At the HSE level, a neutral Ar interstitial in BaNb5O8 [P4/m] (28-atom cell) shows a density of states within about 0.4 eV of the Fermi level of 0.129 states/eV per atom.

According to SCAN+rVV10, the point defect Se_{N} in rhombohedral Ti3InN [R-3m] (1 in 7) (remark: doubtful: a missing or small moment may come from starting with too little spin, or none) has a net spin moment of the cell of 0.104 μB and a largest spin moment on one atom of 0.024 μB.

When Cu2GeS3 (Cc) is measured, the formation enthalpy is -213.7 kJ/mol (298 K, EMF). According to PBEsol+D3(BJ), monoclinic Cu2GeS3 (remark: doubtful: it includes the strain energy of another functional's geometry) has a formation energy of -0.38 eV per atom.

At the GGA-PBEsol level, tetragonal PdIn2 [I4/mcm] shows a lowest optical phonon at the zone centre (negative if imaginary) of 77.71 cm⁻¹.